1. hafnium zirconate (HfZrO4) (Pc), defect pair of a Sc-on-Hf substitution and a La-on-Hf substitution (Sc_Hf–La_Hf), polar orthorhombic phase, Hf and Zr in alternate (001) planes, charge -1, spin 1/2, about C1 symmetry, nucleus: Hf with 7 O at 2.05 to 2.20 Å, 3.12 Å from the atom with the most spin: HSE06 (remark: this charge is never the stable one) spin-up minus spin-down electron count in the atom's Voronoi cell -0.006 electrons, d-orbital spin population in the atom's PAW sphere -0.005 electrons